Simulation summary

compound & space group & system & functional & remark & highest optical phonon frequency at Γ [cm^-1] \\
\hline
TiSiC2 & P63mc, #186 & - & PBEsol & without LO-TO splitting & 797 \\
Y4AuZn & P4/mmm, #123 & - & MACE-MPA-0 (machine-learned potential) & without LO-TO splitting & 132 \\
Ru6Sn5P & Immm, #71 & - & PET-OMat-S (machine-learned potential) & without LO-TO splitting & 212 \\
GdAgOTe & P4/nmm, #129 & - & HSE06 & without LO-TO splitting & 446 \\
Hf9Co11 & I4/m, #87 & - & MACE-MPA-0 (machine-learned potential) & without LO-TO splitting & 202 \\
Ca5Al4Sn & P4/mmm, #123 & - & MACE-MPA-0 (machine-learned potential) & without LO-TO splitting & 221 \\
La2NiAl4Ge2 & I4/mmm, #139 & - & PET-OMat-S (machine-learned potential) & without LO-TO splitting & 360 \\
CoPd5 & C2/m, #12 & - & EAM (force field) & without LO-TO splitting & 228 \\
Na2LaYS4 & I-4m2, #119 & - & PET-MAD-S 1.6 (machine-learned potential) & without LO-TO splitting & 249 \\
PtNi2Si4 & R-3m, #166 & - & MACE-MPA-0 (machine-learned potential) & without LO-TO splitting & 356 \\
BaSrTl4O4 & P2/m, #10 & - & rVV10 & without LO-TO splitting & 388 \\
Ge3Sn3Se5Te & C2/m, #12 & - & PET-OMAD-S (machine-learned potential) & without LO-TO splitting & 155 \\
PbSnZnSe3 & Imm2, #44 & - & SevenNet-0 (machine-learned potential) & without LO-TO splitting & 148 \\
Sn2PbCdSe4 & Cmmm & - & N12 & without LO-TO splitting & 141 \\
CoPt & P4/nmm, #129 & - & LDA & without LO-TO splitting & 274 \\
Li6UO6 & R-3m, #166 & under biaxial strain of +3% in the (0001) plane, other dimensions fixed & r2SCAN+D4 & without LO-TO splitting & 696 \\